Calculated properties

When Ti2VB2 [P4/mbm] is calculated with rev-vdW-DF2, the calculated energy gap is 0.00 eV.
When TiCuB [P-3m1] is calculated with r²SCAN+rVV10, the calculated energy gap is 0.00 eV.
When K2SeSO5 [P1] is calculated with r²SCAN+rVV10, the calculated energy gap is 4.14 eV.
When LiZnAsO4 [I-4] (on the lattice of LiZnPO4) is calculated with MS-PBEl, the calculated energy gap is 3.59 eV.
When K2TeCl4I2 [I4/m] is calculated with DD-r²SCANH, the calculated energy gap is 3.44 eV.
We ran DFT-HSE06 on Ga3AlP2As2 [Pmm2] (at 1.5 GPa) and found that its calculated energy gap is 1.85 eV.
We ran DFT-r2SCAN on KYSe2 [P-3m1] and found that its calculated energy gap is 2.43 eV.
We ran sX-LDA on Zn2InGa3O8 [R-3m] and found that its calculated energy gap is 3.72 eV.
When CoInO4 [P21/c] is calculated with DFT-HSE06 (remark: doubtful), the calculated energy gap is 0.76 eV.
We ran DFT-HSE06 on CaMg2Sb2 [P-3m1] and found that its calculated energy gap is 1.35 eV.
When H5NBr2 [Imm2] (pressurized to 6 GPa) is calculated with mBEEF, the calculated energy gap is 5.70 eV.
In experiments on SrO (Fm-3m), the band gap is 5.8 eV. We ran r²SCAN0 on SrO [P63/mmc] (started as wurtzite) and found that its calculated energy gap is 4.93 eV.